First-principles data

Calculations on V2RhCo in P4/mmm with PET-OMat-S (machine-learned potential) yield an elastic stiffness c44 of 108.4 GPa, a Poisson's ratio (Hill) of 0.341, a polycrystalline longitudinal sound velocity of 5.997 km s⁻¹, an aggregate shear-wave velocity VS of 2.948 km s⁻¹ and a θD from the mean sound velocity of 422.1 K.
With PET-OMat-S (machine-learned potential), we obtain for In5AlP5Sb in P3m1 an elastic stiffness c44 of 25.00 GPa, a Poisson's ratio (Hill) of 0.286, an empirical Vickers hardness estimate of 4.158 GPa, a polycrystalline longitudinal sound velocity of 4.509 km s⁻¹, an aggregate shear-wave velocity VS of 2.469 km s⁻¹ and a θD from the mean sound velocity of 273.6 K.
Calculations on MgCdBe2Te4 in P3m1 with SevenNet-l3i5+D3(BJ) (machine-learned potential) yield an elastic stiffness c44 of 11.24 GPa, a Poisson's ratio (Hill) of 0.335, a polycrystalline longitudinal sound velocity of 3.459 km s⁻¹, an aggregate shear-wave velocity VS of 1.722 km s⁻¹ and a θD from the mean sound velocity of 189.8 K.
Calculations on TaCo8 in I4/mmm with EAM (force field) yield an elastic stiffness c44 of 102.5 GPa, a Poisson's ratio (Hill) of 0.339, a polycrystalline longitudinal sound velocity of 5.200 km s⁻¹, an aggregate shear-wave velocity VS of 2.566 km s⁻¹ and a θD from the mean sound velocity of 377.1 K.
Calculations on YMn2C2 in I4/mmm with MACE-MPA-0 (machine-learned potential) yield an elastic stiffness c44 of 44.78 GPa, a Poisson's ratio (Hill) of 0.330, a polycrystalline longitudinal sound velocity of 6.119 km s⁻¹, an aggregate shear-wave velocity VS of 3.084 km s⁻¹ and a θD from the mean sound velocity of 454.9 K.
Calculations on Mg3Y3PtCuAl in P-6 with MACE-MPA-0 (machine-learned potential) yield an elastic stiffness c44 of 48.46 GPa, a Poisson's ratio (Hill) of 0.306, a polycrystalline longitudinal sound velocity of 4.359 km s⁻¹, an aggregate shear-wave velocity VS of 2.305 km s⁻¹ and a θD from the mean sound velocity of 272.1 K.
With PET-OMAD-S (machine-learned potential), we obtain for Be3CdMg3S7 in R3m an elastic stiffness c44 of 16.89 GPa, a Poisson's ratio (Hill) of 0.338, a polycrystalline longitudinal sound velocity of 6.044 km s⁻¹, an aggregate shear-wave velocity VS of 2.993 km s⁻¹ and a θD from the mean sound velocity of 374.5 K.
Calculations on Cu2SnBi in P-3m1 (P-3m1 order with 25% unlike pairs) with PET-OMat-S (machine-learned potential) yield an elastic stiffness c44 of 29.21 GPa, a highest Γ-point phonon frequency of the simulation cell of 220.1 cm⁻¹, an energy measured from that of the P-3m1 ordering with an unlike-pair fraction of 50% of -1.008 meV per atom, a Poisson's ratio (Hill) of 0.347, a polycrystalline longitudinal sound velocity of 3.268 km s⁻¹ and an aggregate shear-wave velocity VS of 1.581 km s⁻¹.
Calculations on In4SiC4 in P63mc with PBEsol yield an elastic stiffness c44 of 56.95 GPa, a Poisson's ratio (Hill) of 0.275, a polycrystalline longitudinal sound velocity of 5.512 km s⁻¹, an aggregate shear-wave velocity VS of 3.072 km s⁻¹ and a θD from the mean sound velocity of 409.5 K.
With PET-OMat-S (machine-learned potential), we obtain for Sc8Ru2ZnHg in I4/mmm an elastic stiffness c44 of 41.10 GPa, a Poisson's ratio (Hill) of 0.305, a polycrystalline longitudinal sound velocity of 4.524 km s⁻¹, an aggregate shear-wave velocity VS of 2.396 km s⁻¹ and a θD from the mean sound velocity of 289.3 K.
With r2SCAN, we obtain for YRu in Pm-3m an elastic stiffness c44 of 38.26 GPa, a Poisson's ratio (Hill) of 0.313, a polycrystalline longitudinal sound velocity of 4.793 km s⁻¹, an aggregate shear-wave velocity VS of 2.498 km s⁻¹ and a θD from the mean sound velocity of 309.1 K.
Calculations on Zr2Ni12Si7 in P-3 with MACE-MPA-0 (machine-learned potential) yield an elastic stiffness c44 of 87.64 GPa, a Poisson's ratio (Hill) of 0.315, a polycrystalline longitudinal sound velocity of 6.072 km s⁻¹, an aggregate shear-wave velocity VS of 3.156 km s⁻¹ and a θD from the mean sound velocity of 451.9 K.
With EAM (force field), we obtain for Pd2Ag in I4/mmm an elastic stiffness c44 of 56.60 GPa, a Poisson's ratio (Hill) of 0.377, a polycrystalline longitudinal sound velocity of 4.248 km s⁻¹, an aggregate shear-wave velocity VS of 1.887 km s⁻¹ and a θD from the mean sound velocity of 254.7 K.
With PET-MAD-S 1.6 (machine-learned potential), we obtain for Hf3Mo4 in I4/mmm an elastic stiffness c44 of 53.19 GPa, a Poisson's ratio (Hill) of 0.325, a polycrystalline longitudinal sound velocity of 4.302 km s⁻¹, an aggregate shear-wave velocity VS of 2.191 km s⁻¹ and a θD from the mean sound velocity of 279.6 K.
Calculations on Ga3BiTe2 in I4/mmm with MACE-MPA-0 (machine-learned potential) yield an elastic stiffness c44 of 11.65 GPa, a Poisson's ratio (Hill) of 0.311, a polycrystalline longitudinal sound velocity of 3.076 km s⁻¹, an aggregate shear-wave velocity VS of 1.611 km s⁻¹ and a θD from the mean sound velocity of 180.1 K.
Calculations on Ta5Ni in P4/mmm with MACE-MPA-0 (machine-learned potential) yield an elastic stiffness c44 of 45.28 GPa, a Poisson's ratio (Hill) of 0.397, a polycrystalline longitudinal sound velocity of 4.114 km s⁻¹, an aggregate shear-wave velocity VS of 1.701 km s⁻¹ and a θD from the mean sound velocity of 222.7 K.
With SevenNet-l3i5 (machine-learned potential), we obtain for LaBiIn2O6 in P-6m2 an elastic stiffness c44 of 56.44 GPa, a Poisson's ratio (Hill) of 0.336, a polycrystalline longitudinal sound velocity of 5.159 km s⁻¹, an aggregate shear-wave velocity VS of 2.562 km s⁻¹ and a θD from the mean sound velocity of 340.6 K.
With MACE-MPA-0 (machine-learned potential), we obtain for Y3As2 in R-3m an elastic stiffness c44 of 21.02 GPa, a Poisson's ratio (Hill) of 0.298, a polycrystalline longitudinal sound velocity of 4.350 km s⁻¹, an aggregate shear-wave velocity VS of 2.333 km s⁻¹ and a θD from the mean sound velocity of 255.6 K.
Calculations on MgCdZn2S4 in R3m with PET-OMAD-S (machine-learned potential) yield an elastic stiffness c44 of 19.76 GPa, a Poisson's ratio (Hill) of 0.342, a polycrystalline longitudinal sound velocity of 4.997 km s⁻¹, an aggregate shear-wave velocity VS of 2.450 km s⁻¹ and a θD from the mean sound velocity of 295.2 K.
With PET-OMat-S (machine-learned potential), we obtain for V2CrMn in P4/mmm an elastic stiffness c44 of 64.16 GPa, a Poisson's ratio (Hill) of 0.327, a polycrystalline longitudinal sound velocity of 6.852 km s⁻¹, an aggregate shear-wave velocity VS of 3.478 km s⁻¹ and a θD from the mean sound velocity of 505.6 K.
With MACE-MPA-0 (machine-learned potential), we obtain for Pt3Co3Ni4 in P3m1 an elastic stiffness c44 of 36.59 GPa, a Poisson's ratio (Hill) of 0.361, a polycrystalline longitudinal sound velocity of 4.848 km s⁻¹, an aggregate shear-wave velocity VS of 2.261 km s⁻¹ and a θD from the mean sound velocity of 324.5 K.
With SevenNet-0 (machine-learned potential), we obtain for Zr2Ti2BiSb in I4mm an elastic stiffness c44 of 32.58 GPa, a Poisson's ratio (Hill) of 0.400, a polycrystalline longitudinal sound velocity of 4.279 km s⁻¹, an aggregate shear-wave velocity VS of 1.748 km s⁻¹ and a θD from the mean sound velocity of 212.4 K.
Calculations on Pb3SnSeTe3 in R3m with MACE-MPA-0 (machine-learned potential) yield an elastic stiffness c44 of 24.24 GPa, a Poisson's ratio (Hill) of 0.282, a polycrystalline longitudinal sound velocity of 2.844 km s⁻¹, an aggregate shear-wave velocity VS of 1.568 km s⁻¹ and a θD from the mean sound velocity of 161.5 K.
With PET-OMat-S (machine-learned potential), we obtain for PdLi6 in R-3m an elastic stiffness c44 of 6.31 GPa, a Poisson's ratio (Hill) of 0.372, a polycrystalline longitudinal sound velocity of 3.865 km s⁻¹, an aggregate shear-wave velocity VS of 1.743 km s⁻¹ and a θD from the mean sound velocity of 230.0 K.